Formula & Space group & System & Method & Remark & Result \\
\hline
SnCu$_{2}$Se$_{2}$Te & Cmc2$_{1}$ & 0.5 GPa & GGA-PBEsol & - & lattice constant a 12.18 angstrom; unit-cell parameter b 7.078 angstrom; unit-cell parameter c 6.747 angstrom; volumetric mass density 6.068 g/cm3; ⟨d$_{NN}$⟩ 2.441 angstrom; mean Cu-site bond distance (CN = 4) 2.426 angstrom \\
Pb3SSeTe & Imm2 & - & GGA-PBEsol & - & cell volume per atom 29.2 Å3/atom \\
Pt$_{3}$TiS$_{3}$Te$_{4}$Se & Cm & ε$_{biax}$ = +2.4% in the (100) plane, all other strains zero & LDA & - & density of electronic states g(E) within roughly 0.4 eV on either side of the Fermi level 0.332 states/eV per atom \\
AgPd$_{2}$Sr$_{2}$ & P4/mbm & - & r²SCAN & without LO-TO splitting & highest Γ-point phonon frequency 164 cm⁻¹ \\
Hf3Mn4Al & R-3m & - & GGA-PBEsol & - & transverse elastic wave velocity in the polycrystal 2.540 km s⁻¹; elastic Debye temperature θ$_{D}$ 345.7 K \\
ordered In$_{0.5}$Ga$_{0.5}$Sb & P4/mmm & uniaxially strained by +3% along [110], zero transverse strain & SCAN & - & density of electronic states g(E) within roughly 0.2 eV on either side of the Fermi level 0.581 states/eV per atom; average Fermi velocity 8.875 10⁵ m/s \\
C$_{10}$H$_{6}$Se$_{2}$ & P$\bar{1}$ & 0.5 GPa & HSE06+D3 & - & lattice constant a 5.656 angstrom; unit-cell parameter b 7.755 angstrom; unit-cell parameter c 9.916 angstrom; volumetric mass density 2.249 g/cm3; ⟨d$_{NN}$⟩ 1.237 angstrom; mean Se-site bond distance (CN = 2) 1.873 angstrom \\
ZnCu$_{4}$Hf & F$\bar{4}$3m & [110] axis strained uniaxially by -0.5% & MS-PBEl & - & density of electronic states g(E) within roughly 0.2 eV on either side of the Fermi level 0.183 states/eV per atom \\